hilgardite-1A (Ca<sub>2</sub>B<sub>5</sub>O<sub>9</sub>Cl·H<sub>2</sub>O) [#1]
functional: DFT-r2SCAN
remark: signs depend on the cell's orientation
e<sub>21</sub> component of the piezoelectric stress tensor: -0.22 C m⁻²
e<sub>22</sub> component of the piezoelectric stress tensor: 0.07 C m⁻²
e<sub>23</sub> component of the piezoelectric stress tensor: -0.10 C m⁻²
e<sub>24</sub> component of the piezoelectric stress tensor: -0.01 C m⁻²
e<sub>25</sub> component of the piezoelectric stress tensor: 0.03 C m⁻²
e<sub>26</sub> component of the piezoelectric stress tensor: -0.04 C m⁻²